{"compound": "monoclinic ZrO2", "space_group": "P21/c", "system": "Cl on O's site, charge +3, on the O site with 3 Zr at 2.05 to 2.16 Å", "method": "DFT (r2SCAN)", "remark": "metastable, as the same atoms form a lower defect", "Bader charge of O (one atom 2.1 Å from the defect's centre) [e]": -0.98, "Bader charge of O (one atom 2.3 Å from the defect's centre) [e]": -1.15, "Bader charge of Zr (one atom 2.3 Å from the defect's centre) [e]": 2.59, "Bader charge of Zr (one atom 2.5 Å from the defect's centre) [e]": 2.62, "Bader charge of O (one atom 2.7 Å from the defect's centre, the lower in value of 2 sorts there) [e]": -1.37, "Bader charge of O (one atom 2.7 Å from the defect's centre, the higher in value of 2 sorts there) [e]": -1.31}
{"compound": "(101) surface of α-cristobalite SiO2 with 4.9 Q³ silanols per nm²", "system": "reaction O-AlMe2* + glycol → O-AlMe(OCH2CH2OH)* + CH4 (co-reactant's ligand exchange; following O-H* + AlMe3 → O-AlMe2* + CH4; the grafted Al is bonded to one O and one OH of the surface), simulation cell of area 1.63 nm²", "method": "r2SCAN+rVV10", "Al-O distance at the transition state (a bond that the reaction forms) [Å]": 1.87, "H-O distance at the transition state (a bond that the reaction forms) [Å]": 1.57, "H-C distance at the transition state (a bond that the reaction forms) [Å]": 1.39, "O-H distance at the transition state (a bond that the reaction breaks, shorter of two) [Å]": 1.01, "O-H distance at the transition state (a bond that the reaction breaks, longer of two) [Å]": 1.25, "Al-C distance at the transition state (a bond that the reaction breaks) [Å]": 2.07}
{"compound": "a-Ga-Zn-O (cation ratio Ga:Zn = 5:1)", "system": "O atom (bonded to 3 Ga; 3.50 Å from the defect) at interstitial H (charge +1; as a hydroxyl; nearest metals Ga at 2.4 Å, Zn at 2.6 Å, Ga at 2.6 Å, Zn at 3.1 Å and Ga at 3.1 Å)", "method": "DFT (r2SCAN)", "remark": "not checked against measurements; a learned potential made the glass; includes a lasting rearrangement of the glass; without the cell's charged background, about 0.2 eV higher per unit of positive charge; with the core hole its sign may differ", "initial-state O 1s binding-energy shift (relative to its element's mean in the defect-free film) [eV]": 0.43, "initial-state O 1s binding-energy shift (relative to the same atom without the defect) [eV]": 0.16}
{"compound": "amorphous InGaZnO_x (In/Ga/Zn molar ratio 3/1/1)", "system": "In atom (bonded to 5 O at 2.11 to 2.17 Å), pristine, quenched model 8", "method": "LAK on r2SCAN geometries", "remark": "such values missed their lab check, which had only other elements; a learned potential made the glass; the sign means little, as η is near 1", "quadrupole coupling C_Q of ¹¹⁵In [MHz]": -130}
{"compound": "reaction Ni(tmeda)Cl2* + H* → Ni(tmeda)Cl* + HCl* on Ni/Si-terminated NiSi(010) (axes b < a < c)", "system": "tmeda: tetramethylethylenediamine", "method": "optB88-vdW//rev-vdW-DF2", "remark": "this method puts whole depositions too far uphill", "reaction energy (each species adsorbed separately) [eV]": 0.87}
{"compound": "the gas-phase abstraction Ru(CH3)Cp(CO)2 + CH3 → Ru(CH2)Cp(CO)2 + CH4", "method": "ωB97X-D3(BJ)", "reaction entropy at 298 K and 1 bar [J/(mol K)]": 7.0, "zero-point contribution to the reaction enthalpy [kJ/mol]": 2.3}
{"compound": "hydroxylated rutile SnO2(110), with 4.7 terminal OH and 4.7 bridging OH per nm²", "system": "ordered monolayer of the silanetriol C8H20O3Si (O-H* + R-Si(OH)3 → O-Si(OH)2R* + H2O, R = octyl), packing density 3.11 molecules/nm², 2 per supercell", "method": "r2SCAN+rVV10 on rev-vdW-DF2 geometries", "remark": "this kind of calculation missed its lab check; sensitive to the slab's thickness; such changes were mostly too negative; the silanes aren't cross-linked", "change in work function on coating (the step in the vacuum level, with no band bending) [eV]": 0.26}
{"compound": "the reaction SiH2Cl2* → SiHCl2* + H* on Sc/Si-terminated ScSi(010) (axes c < a < b)", "method": "optB88-vdW//rev-vdW-DF2", "remark": "the same calculation in rev-vdW-DF2 missed its lab check; a much lower path may exist; it probably has a faster way to split; DFT didn't follow the whole path; a reactant or product has no intact minimum", "activation barrier from the adsorbed reactant [eV]": 1.68, "energy of the transition state relative to the gas-phase reactant [eV]": -0.78}